Computed values

With hybrid DFT (HSE06), we obtain for Ga on Al's site next to a vacancy of O in α-Al2O3 [R-3c] (net spin 0 μB at charge +2 and 1 μB at charge +1, in a metastable form at charge +1) (remark: one charge is never the lowest (negative U); such energies were too low in their lab check) a vertical emission energy if radiative (electron capture at charge +2) of 3.11 eV, a vertical photoionization energy (electron release from charge +1) of 6.15 eV, a vertical emission energy if radiative (hole capture at charge +1) of 1.97 eV and a vertical photoionization energy (hole release from charge +2) of 5.00 eV.

Calculations on a Zn atom (neighbours O at 1.90, 1.97 and 1.99 Å; H at 1.84 Å; nearest metal In at 2.97 Å; 1.84 Å from the defect) at an O vacancy holding two H (charge +2; as one H on metal and a hydroxyl; the missing O was bonded to 3 In and 1 Zn; nearest metals Zn at 1.9 Å, In at 2.1 Å, In at 2.2 Å, Ga at 3.7 Å and In at 3.8 Å) in amorphous In-Ga-Zn oxide (In:Ga:Zn = 2:1:2) with DFT (r2SCAN) (remark: such values missed their lab check; a learned potential made the glass) yield a quadrupole coupling C_Q of ⁶⁷Zn of -23.2 MHz and a field-gradient asymmetry η of 0.86.

Calculations on an O atom (bonded to 1 In and 2 Ga at 1.85 to 2.20 Å) in amorphous In-Ga oxide (In:Ga = 1:1) (defect-free, quenched sample 8) with LAK on r2SCAN geometries (remark: such values missed their lab check; a learned potential made the glass) yield a quadrupole coupling C_Q of ¹⁷O of 5.33 MHz.

Calculations on the reaction AlMe2(OiPr) → AlMe(OiPr)* + Me* (dissociative adsorption) on anatase TiO2(101), bare (simulation box cross-sectional area: 1.16 nm2) with r2SCAN+rVV10 yield a change in the cell's outward dipole (with the products adsorbed, from the surface before the step) of 0.28 e Å.

With rev-vdW-DF2//r2SCAN+rVV10, we obtain for the removal of one surface atom as IrO2(g) on Ir(100) surface carrying 27.2 adsorbed oxygen atoms per nm², with no termination before adsorption (periodic surface cell, 1.18 nm² in area) (remark: not checked against measurements; a rebuilt layer, which a real surface needn't reach; an upper bound) a removal energy (at the easiest site found, with any ligands taken from the surface) of 5.30 eV.

With r2SCAN with HSE06 band edges, we obtain for vanadium (V, which isn't a vacancy) on Ge's site in alpha-quartz GeO2 [P3121] (in the growth that favours it most, with chemical potentials relative to the elements of -2.97 eV for V and 0 eV for Ge) (remark: not checked against measurements) a formation energy with Fermi level at valence band top (charge +1) of -2.67 eV, a formation energy with Fermi level at valence band top (charge 0) of 1.00 eV, a formation energy with Fermi level at valence band top (charge -1) of 6.14 eV and a formation energy with Fermi level in mid gap of 0.08 eV.

Calculations on a C atom (bonded to 3 H and Al) of intact adsorbed AlMe2Cl on (0001)-oriented AlN with three-quarters of a monolayer of fluorine atoms, referenced to the topmost aluminum layer (θ = 1.00 nm⁻²) with r2SCAN ΔSCF on r2SCAN+rVV10 geometries (remark: not checked against measurements; the slab has an unscreened polarization field; at best metastable, as a reacted form is lower; a bond of the surface opens) yield a core-level C 1s binding-energy shift (relative to C bonded to 3 H and Al in gaseous AlMe2Cl) of -0.36 eV, an initial-state part of the C 1s shift (relative to C bonded to 3 H and Al in gaseous AlMe2Cl) of 0.46 eV and a final-state (screening) part of the C 1s shift (relative to C bonded to 3 H and Al in gaseous AlMe2Cl) of -0.82 eV.

With harmonic transition-state theory on optB88-vdW//rev-vdW-DF2, we obtain for the reaction Al(hfac)(CH3)2* → Al(hfac)(CH3)* + CH3* on Rh(100) (hfac: hexafluoroacetylacetonate) (remark: the same calculation in rev-vdW-DF2 missed its lab check on barriers) a log10 of the forward rate constant in s⁻¹ (200 °C) of 12.8, a log10 of the forward rate constant in s⁻¹ (300 °C) of 12.8, a log10 of the forward rate constant in s⁻¹ (400 °C) of 12.9, a log10 of the backward rate constant in s⁻¹ (300 °C, per site at unit coverages) of 5.3 and a log10 of the reaction probability per collision from the gas (300 °C) of 0.0.

Calculations on an In vacancy decorated with 2 H atoms close to the a-Al2O3/bixbyite-In2O3(001) interface (3.7 Å away from interface 1, within the bixbyite In2O3) with hybrid DFT (HSE06) (remark: one site in one model) yield a net spin moment (charge state 0) of 1 μB and a largest Hirshfeld spin of one atom, on O (charge state 0) of 0.87 μB.

With r2SCAN+rVV10//rev-vdW-DF2, we obtain for the reaction MoO2Cl2* → MoO2Cl* + Cl* on Mo(321) precovered with 7.2 CO per nm² (1.11 nm² cell) (remark: the same calculation in rev-vdW-DF2 missed its lab check on clean surfaces' barriers; the layer rearranges into a higher form than its reference, and a lower one may exist; it may split as it lands; the barrier may be too high, as the path starts above the reactants' lowest state; the surface itself rearranges) an activation barrier from the adsorbed reactant of 0.60 eV.

With r2SCAN+rVV10, we obtain for Mn at the CSL interface of Rh(111) with two graphene layers (substitutional solute, most compressed Rh site, 0.81 nm² of interface per solute atom, 13:16 commensurate surface cells, in-plane rotation 13.9°, graphene strained -1.6% and -1.6%) (remark: not checked against measurements; an idealized interface, with no sites tried inside the graphene) a segregation energy from a substitutional site in bulk Rh (negative if bound) of -0.27 eV.

With TASK, we obtain for a Si vacancy near the pseudomorphic Si0.75Ge0.25/Si(001) interface (3.4 Å from interface 1 on the Si0.75Ge0.25 side) (remark: one site in one model; a metastable level in HSE06; a nearby site is lower; a lower state of another sort isn't counted; the same calculation in HSE06 missed its lab check) a transition level above valence band of Si0.75Ge0.25 (0/-1) of 0.53 eV.